Calculated properties

| Formula | Symmetry | Method | Remark | Highest optical phonon frequency at Γ [1/cm] |
|---|---|---|---|---|
| KAuO2 | P-3m1 | MACE-MPA-0 (machine-learned potential) | without LO-TO splitting | 327 |